Simulation summary

transition-state theory with Eckart tunneling on PW6B95-D3(BJ)//ωB97X-D3(BJ) predicts that the gas-phase protolysis MoO2F2 + N2H4 → MoO2(NH2NH)F + HF (remark: the same calculation in ωB97M-V missed its lab check on rates) has a log₁₀ of the second-order rate constant (cm³ molecule⁻¹ s⁻¹) in the infinite-pressure limit at 100 °C of -16.5, a log₁₀ of the second-order rate constant (cm³ molecule⁻¹ s⁻¹) in the infinite-pressure limit at 200 °C of -16.1, a log₁₀ of the second-order rate constant (cm³ molecule⁻¹ s⁻¹) in the infinite-pressure limit at 300 °C of -15.8 and a log₁₀ of the second-order rate constant (cm³ molecule⁻¹ s⁻¹) in the infinite-pressure limit at 400 °C of -15.6.

transition-state theory with Eckart tunneling on PBE0-D3(BJ)//ωB97X-D3(BJ) gives the gas-phase reaction Si(OCH3)3(CH2CH2CH3) + cyclo[OSiH2OSiH2OSiH2OSiH2] → Si(OCH3)2(CH2CH2CH3)(OSiH2OSiH2OSiH2OSiH2OCH3) (second reactant: a molecular model of a siloxane ring of four Si; surface modeled: silica) (remark: not checked against measurements) a log₁₀ of the second-order rate constant (cm³ molecule⁻¹ s⁻¹) in the infinite-pressure limit at 100 °C of -29.4, a log₁₀ of the second-order rate constant (cm³ molecule⁻¹ s⁻¹) in the infinite-pressure limit at 200 °C of -26.9, a log₁₀ of the second-order rate constant (cm³ molecule⁻¹ s⁻¹) in the infinite-pressure limit at 300 °C of -25.2 and a log₁₀ of the second-order rate constant (cm³ molecule⁻¹ s⁻¹) in the infinite-pressure limit at 400 °C of -24.0.